{"formula": "SiO2 film on the Si(001) substrate in model 2", "case": "Si atom (bonded to 4 Si at 2.33 to 2.36 Å; 2.6 Å from the defect's centre; 6.5 Å into the Si from the interface) at interstitial H (charge -1; 9.1 Å into the Si from the interface) in a stack", "xc": "r2SCAN ΔSCF on HSE06 geometries", "remark": "atoms' shifts narrowly missed their lab check; one small model of the interface; the frozen core made Si's shifts 12% too large in test molecules", "defect-induced shift in the Si 2p binding energy of the same atom [eV]": -0.57}